First-principles data

Q: What does DFT-r2SCAN give for tetragonal MgNbNi2 (space group P4/mmm, no. 123)?
A: The width of the hyperbolic region is 0.00 eV and the average interband ε₂ between 800 and 2500 nm is 43.

Task: estimate the DFT-r2SCAN result for trigonal Ca2Pd12Si7 (space group P-3, no. 147).
Answer: width of the hyperbolic region 0.00 eV and average interband ε₂ between 800 and 2500 nm 45

Task: estimate the DFT-r2SCAN result for orthorhombic LuB2C (space group Pbam, no. 55).
Answer: width of the hyperbolic region 0.00 eV and average interband ε₂ between 800 and 2500 nm 17

Q: What does DFT-r2SCAN give for tetragonal Mg3Ag12Al (space group P4/mmm, no. 123)?
A: The width of the hyperbolic region is 0.00 eV and the average interband ε₂ between 800 and 2500 nm is 12.

Task: estimate the DFT-r2SCAN result for orthorhombic Cu5Ge (space group Cmmm, no. 65).
Answer: width of the hyperbolic region 0.00 eV and average interband ε₂ between 800 and 2500 nm 28

Q: What does DFT-r2SCAN give for orthorhombic SrAuZn2Si (space group Imm2, no. 44)?
A: The width of the hyperbolic region is 0.00 eV and the average interband ε₂ between 800 and 2500 nm is 16.

Q: What does DFT-r2SCAN give for tetragonal Ta6MoIr (space group I4/mmm, no. 139)?
A: The width of the hyperbolic region is 0.00 eV and the average interband ε₂ between 800 and 2500 nm is 35.

Q: What does DFT-r2SCAN give for orthorhombic BaCu2Zn3 (space group Cmcm, no. 63)?
A: The width of the hyperbolic region is 0.00 eV and the average interband ε₂ between 800 and 2500 nm is 51.

Task: estimate the DFT-r2SCAN result for Zr2RhAu (space group P4/mmm).
Answer: width of the hyperbolic region 0.00 eV and average interband ε₂ between 800 and 2500 nm 60

Task: estimate the DFT-r2SCAN result for tetragonal Mg2Pd5SnSi2 (space group P4/mbm, no. 127).
Answer: width of the hyperbolic region 0.00 eV and average interband ε₂ between 800 and 2500 nm 45

Task: estimate the DFT-r2SCAN result for orthorhombic Fe5Ge (space group Cmmm, no. 65).
Answer: width of the hyperbolic region 0.00 eV and average interband ε₂ between 800 and 2500 nm 39

Task: estimate the DFT-r2SCAN result for rhombohedral YScMg2Ag4 (space group R-3m, no. 166).
Answer: width of the hyperbolic region 0.00 eV and average interband ε₂ between 800 and 2500 nm 26

Q: What does DFT-r2SCAN give for Fe5Co (space group P4/mmm)?
A: The width of the hyperbolic region is 0.00 eV and the average interband ε₂ between 800 and 2500 nm is 19.

Task: estimate the DFT-r2SCAN result for tetragonal Ba2Ag3In4Ge (space group P-4m2, no. 115).
Answer: width of the hyperbolic region 0.00 eV and average interband ε₂ between 800 and 2500 nm 40

Q: What does DFT-r2SCAN give for NiPt2Ag (space group R-3m)?
A: The width of the hyperbolic region is 0.00 eV and the average interband ε₂ between 800 and 2500 nm is 37.

Task: estimate the DFT-r2SCAN result for Ba4Zn3In (space group I4/mmm).
Answer: width of the hyperbolic region 0.00 eV and average interband ε₂ between 800 and 2500 nm 27

Task: estimate the r2SCAN+rVV10 result for trigonal Pt2InTe3 (space group P-3m1, no. 164).
Answer: width of the hyperbolic region 0.00 eV and average interband ε₂ between 800 and 2500 nm 37

Q: What does DFT-r2SCAN give for orthorhombic PdIn5 (space group Pmma, no. 51)?
A: The width of the hyperbolic region is 0.00 eV and the average interband ε₂ between 800 and 2500 nm is 84.

Task: estimate the DFT-r2SCAN result for monoclinic Y2NiPd (space group P21/m, no. 11).
Answer: width of the hyperbolic region 0.00 eV and average interband ε₂ between 800 and 2500 nm 34

Q: What does DFT-r2SCAN give for La4Ni3Pt (space group Pmm2)?
A: The width of the hyperbolic region is 0.00 eV and the average interband ε₂ between 800 and 2500 nm is 25.

Q: What does DFT-r2SCAN give for hexagonal SrIr2Zn3 (space group P6/mmm, no. 191)?
A: The width of the hyperbolic region is 0.29 eV and the average interband ε₂ between 800 and 2500 nm is 27.

Task: estimate the DFT-r2SCAN result for orthorhombic Y5As4S (space group Immm, no. 71).
Answer: width of the hyperbolic region 0.00 eV and average interband ε₂ between 800 and 2500 nm 0.71

Task: estimate the DFT-r2SCAN result for tetragonal Ca2Pd5Ge2 (space group P4/mmm, no. 123).
Answer: width of the hyperbolic region 0.00 eV and average interband ε₂ between 800 and 2500 nm 35

Task: estimate the DFT-r2SCAN result for SrMgRh (space group P4/nmm).
Answer: width of the hyperbolic region 0.00 eV and average interband ε₂ between 800 and 2500 nm 30

Task: estimate the DFT-r2SCAN result for monoclinic CuPd2Te4 (space group C2/m, no. 12).
Answer: width of the hyperbolic region 0.00 eV and average interband ε₂ between 800 and 2500 nm 48

Task: estimate the r2SCAN+rVV10 result for tetragonal CaZrSb (space group P4/nmm, no. 129).
Answer: width of the hyperbolic region 0.26 eV and average interband ε₂ between 800 and 2500 nm 11

Q: What does DFT-r2SCAN give for tetragonal YMg2ZrAu4 (space group P4/mmm, no. 123)?
A: The width of the hyperbolic region is 0.00 eV and the average interband ε₂ between 800 and 2500 nm is 28.

Q: What does DFT-r2SCAN give for tetragonal AcPt2Si2 (space group P4/nmm, no. 129)?
A: The width of the hyperbolic region is 0.00 eV and the average interband ε₂ between 800 and 2500 nm is 31.

Task: estimate the r2SCAN+rVV10 result for La2PTe (space group R-3m).
Answer: width of the hyperbolic region 0.19 eV and average interband ε₂ between 800 and 2500 nm 5.6

Task: estimate the DFT-r2SCAN result for triclinic Ti2Ta4Nb (space group P-1, no. 2).
Answer: width of the hyperbolic region 0.00 eV and average interband ε₂ between 800 and 2500 nm 56

Q: What does DFT-r2SCAN give for orthorhombic Zr2IrZn (space group Amm2, no. 38)?
A: The width of the hyperbolic region is 0.00 eV and the average interband ε₂ between 800 and 2500 nm is 51.

Q: What does DFT-r2SCAN give for tetragonal IrCuAg (space group P4/nmm, no. 129)?
A: The width of the hyperbolic region is 0.00 eV and the average interband ε₂ between 800 and 2500 nm is 57.